MnRh2Ni6 (space group C2/m) by HSE06 → calculated bandgap energy 0.00 eV
Mg7S5Se2 (space group R-3m), -0.8% biaxial strain in the (0001) plane by HSE06 → calculated bandgap energy 2.85 eV